DFT results

Formula & Case & Theory & Remark & Surface distortion energy [eV] & Deformation energy of the adsorbate [eV] & Interaction energy of the deformed adsorbate and surface [eV] & Nonlocal correlation contribution to the adsorption energy (dispersion) [eV] \\
\hline
aniline adsorbed on GaN(0001), with three F for every four top Ga atoms & coverage 0.95 per nm², intact & r²SCAN+rVV10 & the slab has an unscreened polarization field; a bond of the surface opens & 2.59 & 0.25 & -6.09 & -0.59 \\